Compound  Symmetry  Case  Functional  Result  expt.
chalcopyrite CuAlS2  -  Hf dopant on an Al site, 1 in 10  DD-r2SCANH  calculated largest Eg near the Fermi energy 1.804 eV; calculated HOMO-LUMO energy gap ΔEHL 1.576 eV; total magnetization of the cell 1 μ_B; maximum site-projected spin moment 0.487 μ_B  undoped CuAlS2 (chalcopyrite, I-42d): band gap 3.5 eV (direct)
Be1 I3 Rb1  C2/m  -  HSE06  calculated largest Eg near the Fermi energy 4.923 eV; calculated HOMO-LUMO energy gap ΔEHL 4.923 eV  -
HgGa2Se2Te2  C2  neutral Se vacancy, 35-atom cell  HSE06  calculated largest Eg near the Fermi energy 1.656 eV; calculated HOMO-LUMO energy gap ΔEHL 1.656 eV  -
Cs1 Li1 Mg1 S2  I-4m2  neutral Cs interstitial, 25-atom cell  PBEsol  calculated largest Eg near the Fermi energy 2.893 eV; calculated HOMO-LUMO energy gap ΔEHL 0.000 eV  -